At the r²SCAN level, polar orthorhombic (Pca21) Hf₀.₂₅Zr₀.₇₅O₂ with Mg on 6.25% of the cation sites and compensating vacancies on 3.12% of the O sites (fully relaxed (zero stress), one Zr₂₃Hf₇Mg₂O₆₂ SQS realization, single ferroelectric domain, Voigt axes 1 ∥ long lattice vector and 3 ∥ P counted from fluorite) (remark: not checked against measurements) shows an elastic modulus C11 of 333 GPa, an elastic modulus C22 of 377 GPa, an elastic modulus C33 of 386 GPa, an elastic modulus C23 of 128 GPa, an elastic modulus C13 of 100 GPa and an elastic modulus C12 of 131 GPa.

According to HSE, polar orthorhombic (Pca21) Hf0.75Zr0.25O2 with Ga on 12.5% of the cation sites and compensating vacancies on 3.12% of the O sites (stress-free, one quasi-random Hf21Zr7Ga4O62 cell, single domain, axis 1 the long one and 3 along the polarization as counted from fluorite) (remark: not checked against measurements; the polar phase is strongly distorted) has an elastic modulus C11 of 288 GPa, an elastic modulus C22 of 371 GPa, an elastic modulus C33 of 371 GPa, an elastic modulus C23 of 124 GPa, an elastic modulus C13 of 78 GPa and an elastic modulus C12 of 110 GPa.

At the LDA level, polar orthorhombic (space group No. 29) ZrO₂ with Mg on 3.12% of cation sites, compensating V_O on 1.56% and uncompensated V_O on 3.12% of O sites (fully relaxed (zero stress), one Zr₃₁MgO₆₁ SQS realization, single ferroelectric domain, Voigt axes 1 ∥ long lattice vector and 3 ∥ P counted from fluorite) (remark: not checked against measurements) shows an elastic modulus C11 of 366 GPa, an elastic modulus C22 of 375 GPa, an elastic modulus C33 of 360 GPa, an elastic modulus C23 of 131 GPa, an elastic modulus C13 of 128 GPa and an elastic modulus C12 of 154 GPa.

At the LDA level, polar orthorhombic (Pca21) ZrO2 with Sn on 6.25% of the cation sites ((001) film at +2% biaxial strain, one quasi-random Zr30Sn2O64 cell, single domain, axis 1 the long one and 3 along the polarization as counted from fluorite) (remark: not checked against measurements) shows an elastic modulus C11 of 258 GPa, an elastic modulus C22 of 357 GPa, an elastic modulus C33 of 332 GPa, an elastic modulus C23 of 106 GPa, an elastic modulus C13 of 71 GPa and an elastic modulus C12 of 80 GPa.

At the r2SCAN+rVV10 level, polar orthorhombic (space group No. 29) ZrO₂ with Sr on 3.12% of cation sites, compensating V_O on 1.56% and uncompensated V_O on 1.56% of O sites (fully relaxed (zero stress), one Zr₃₁SrO₆₂ SQS realization, single ferroelectric domain, Voigt axes 1 ∥ long lattice vector and 3 ∥ P counted from fluorite) (remark: not checked against measurements) shows an elastic modulus C11 of 354 GPa, an elastic modulus C22 of 355 GPa, an elastic modulus C33 of 349 GPa, an elastic modulus C23 of 117 GPa, an elastic modulus C13 of 110 GPa and an elastic modulus C12 of 140 GPa.

According to HSE, polar orthorhombic (Pca21) HfO₂ with V on 12.5% of the cation sites and N on 6.25% of the anion sites (fully relaxed (zero stress), one Hf₂₈V₄O₆₀N₄ SQS realization, single ferroelectric domain, Voigt axes 1 ∥ long lattice vector and 3 ∥ P counted from fluorite) (remark: not checked against measurements) has an elastic modulus C11 of 197 GPa, an elastic modulus C22 of 380 GPa, an elastic modulus C33 of 342 GPa, an elastic modulus C23 of 129 GPa, an elastic modulus C13 of 33 GPa and an elastic modulus C12 of 106 GPa.

At the r2SCAN+rVV10 level, Y,W-codoped polar orthorhombic Hf₀.₅Zr₀.₅O₂ (Pca2₁) with 6.25% Y and 3.12% W on the cation sites (fully relaxed (zero stress), one Zr₁₅Hf₁₄Y₂WO₆₄ SQS realization, single ferroelectric domain, Voigt axes 1 ∥ long lattice vector and 3 ∥ P counted from fluorite) (remark: not checked against measurements) shows an elastic modulus C11 of 367 GPa, an elastic modulus C22 of 387 GPa, an elastic modulus C33 of 377 GPa, an elastic modulus C23 of 126 GPa, an elastic modulus C13 of 110 GPa and an elastic modulus C12 of 142 GPa.

At the r2SCAN+rVV10 level, La,Ti-codoped polar orthorhombic (Pca2_1) Hf₀.₅Zr₀.₅O₂ with La on 12.5% and Ti on 6.25% of the cation sites and compensating vacancies on 3.12% of the O sites (fully relaxed (zero stress), one Hf₁₃Zr₁₃La₄Ti₂O₆₂ SQS realization, single ferroelectric domain, Voigt axes 1 ∥ long lattice vector and 3 ∥ P counted from fluorite) (remark: not checked against measurements) shows an elastic modulus C11 of 280 GPa, an elastic modulus C22 of 349 GPa, an elastic modulus C33 of 339 GPa, an elastic modulus C23 of 125 GPa, an elastic modulus C13 of 87 GPa and an elastic modulus C12 of 127 GPa.

At the r2SCAN+rVV10 level, wurtzite GaN with Ca on 8.33% of the cation sites and Si on 8.33% of the cation sites ((0001) film at 0% biaxial strain, one quasi-random Ga40Ca4Si4N48 cell, single domain) (remark: not checked against measurements) shows an elastic modulus C11 of 320 GPa, an elastic modulus C12 of 128 GPa, an elastic modulus C13 of 105 GPa, an elastic modulus C33 of 343 GPa and an elastic modulus C44 of 83 GPa.

At the r²SCAN level, polar orthorhombic (Pca21) HfO₂ with Tb on 18.8% of the cation sites and compensating vacancies on 4.69% of the O sites (fully relaxed (zero stress), one Hf₂₆Tb₆O₆₁ SQS realization, single ferroelectric domain, Voigt axes 1 ∥ long lattice vector and 3 ∥ P counted from fluorite) (remark: not checked against measurements; the polar phase is strongly distorted) shows an elastic modulus C11 of 359 GPa, an elastic modulus C22 of 394 GPa, an elastic modulus C33 of 381 GPa, an elastic modulus C23 of 130 GPa, an elastic modulus C13 of 114 GPa and an elastic modulus C12 of 135 GPa.

According to r²SCAN, polar orthorhombic (Pca21) Hf₀.₂₅Zr₀.₇₅O₂ with Sr on 6.25% of the cation sites and compensating vacancies on 3.12% of the O sites (fully relaxed (zero stress), one Zr₂₃Hf₇Sr₂O₆₂ SQS realization, single ferroelectric domain, Voigt axes 1 ∥ long lattice vector and 3 ∥ P counted from fluorite) (remark: not checked against measurements) has an elastic modulus C11 of 329 GPa, an elastic modulus C22 of 339 GPa, an elastic modulus C33 of 348 GPa, an elastic modulus C23 of 112 GPa, an elastic modulus C13 of 102 GPa and an elastic modulus C12 of 126 GPa.

At the LDA level, polar orthorhombic (Pca21) ZrO₂ with Ho on 6.25% of the cation sites and compensating vacancies on 1.56% of the O sites (fully relaxed (zero stress), one Zr₃₀Ho₂O₆₃ SQS realization, single ferroelectric domain, Voigt axes 1 ∥ long lattice vector and 3 ∥ P counted from fluorite) (remark: not checked against measurements) shows an elastic modulus C11 of 381 GPa, an elastic modulus C22 of 381 GPa, an elastic modulus C33 of 370 GPa, an elastic modulus C23 of 132 GPa, an elastic modulus C13 of 131 GPa and an elastic modulus C12 of 163 GPa.

At the LDA level, Zn,Mo-codoped polar orthorhombic ZrO₂ (Pca2₁) with 6.25% Zn and 6.25% Mo on the cation sites (fully relaxed (zero stress), one Zr₂₈Zn₂Mo₂O₆₄ SQS realization, single ferroelectric domain, Voigt axes 1 ∥ long lattice vector and 3 ∥ P counted from fluorite) (remark: not checked against measurements) shows an elastic modulus C11 of 356 GPa, an elastic modulus C22 of 364 GPa, an elastic modulus C33 of 355 GPa, an elastic modulus C23 of 127 GPa, an elastic modulus C13 of 114 GPa and an elastic modulus C12 of 146 GPa.

At the r²SCAN level, wurtzite GaN with Ca on 4.17% of the cation sites and Ge on 4.17% of the cation sites (stress-free, one quasi-random Ga44Ca2Ge2N48 cell, single domain) (remark: not checked against measurements) shows an elastic modulus C11 of 338 GPa, an elastic modulus C12 of 128 GPa, an elastic modulus C13 of 98 GPa, an elastic modulus C33 of 367 GPa and an elastic modulus C44 of 91 GPa.

According to GGA-PBEsol, polar orthorhombic (Pca21) Hf0.5Zr0.5O2 with Mg on 6.25% of the cation sites and Ta on 12.5% of the cation sites (stress-free, one quasi-random Hf13Zr13Ta4Mg2O64 cell, single domain, axis 1 the long one and 3 along the polarization as counted from fluorite) (remark: not checked against measurements) has an elastic modulus C11 of 346 GPa, an elastic modulus C22 of 371 GPa, an elastic modulus C33 of 365 GPa, an elastic modulus C23 of 121 GPa, an elastic modulus C13 of 100 GPa and an elastic modulus C12 of 135 GPa.

According to HSE, polar orthorhombic (space group No. 29) HfO₂ with Sr on 3.12% of cation sites, compensating V_O on 1.56% and uncompensated V_O on 1.56% of O sites (fully relaxed (zero stress), one Hf₃₁SrO₆₂ SQS realization, single ferroelectric domain, Voigt axes 1 ∥ long lattice vector and 3 ∥ P counted from fluorite) (remark: not checked against measurements) has an elastic modulus C11 of 356 GPa, an elastic modulus C22 of 389 GPa, an elastic modulus C33 of 386 GPa, an elastic modulus C23 of 125 GPa, an elastic modulus C13 of 104 GPa and an elastic modulus C12 of 136 GPa.

At the GGA-PBEsol level, polar orthorhombic (Pca21) ZrO₂ with Na on 6.25% of the cation sites and compensating vacancies on 4.69% of the O sites (fully relaxed (zero stress), one Zr₃₀Na₂O₆₁ SQS realization, single ferroelectric domain, Voigt axes 1 ∥ long lattice vector and 3 ∥ P counted from fluorite) (remark: not checked against measurements) shows an elastic modulus C11 of 316 GPa, an elastic modulus C22 of 326 GPa, an elastic modulus C33 of 336 GPa, an elastic modulus C23 of 117 GPa, an elastic modulus C13 of 104 GPa and an elastic modulus C12 of 127 GPa.

At the GGA-PBEsol level, polar orthorhombic (Pca21) Hf0.5Zr0.5O2 with Gd on 6.25% of the cation sites, Ti on 3.12% of the cation sites and compensating vacancies on 1.56% of the O sites (stress-free, one quasi-random Zr15Hf14Gd2TiO63 cell, single domain, axis 1 the long one and 3 along the polarization as counted from fluorite) (remark: not checked against measurements) shows an elastic modulus C11 of 349 GPa, an elastic modulus C22 of 371 GPa, an elastic modulus C33 of 371 GPa, an elastic modulus C23 of 128 GPa, an elastic modulus C13 of 115 GPa and an elastic modulus C12 of 142 GPa.

According to HSE, polar orthorhombic (Pca21) ZrO2 with Mg on 6.25% of the cation sites and W on 6.25% of the cation sites (stress-free, one quasi-random Zr28Mg2W2O64 cell, single domain, axis 1 the long one and 3 along the polarization as counted from fluorite) (remark: not checked against measurements) has an elastic modulus C11 of 263 GPa, an elastic modulus C22 of 369 GPa, an elastic modulus C33 of 368 GPa, an elastic modulus C23 of 113 GPa, an elastic modulus C13 of 63 GPa and an elastic modulus C12 of 96 GPa.

According to r2SCAN+rVV10, tin-doped Hf₀.₅Zr₀.₅O₂ in the polar Pca2_1 phase, Sn on 6.25% of cation sites ((111) thin film under +2% epitaxial strain, equal biaxial, one Hf₁₅Zr₁₅Sn₂O₆₄ SQS supercell, single-domain, Cartesian 1 along the longest lattice vector of the polar cell, 3 along +P with fluorite as the zero of polarization) (remark: not checked against measurements) has an elastic modulus C11 of 247 GPa, an elastic modulus C22 of 369 GPa, an elastic modulus C33 of 364 GPa, an elastic modulus C23 of 106 GPa, an elastic modulus C13 of 50 GPa and an elastic modulus C12 of 83 GPa.

According to r2SCAN+rVV10, wurtzite ZnO with Li on 16.7% of the cation sites and Ga on 16.7% of the cation sites (stress-free, one quasi-random Zn32Li8Ga8O48 cell, single domain) (remark: not checked against measurements) has an elastic modulus C11 of 181 GPa, an elastic modulus C12 of 102 GPa, an elastic modulus C13 of 90 GPa, an elastic modulus C33 of 181 GPa and an elastic modulus C44 of 38 GPa.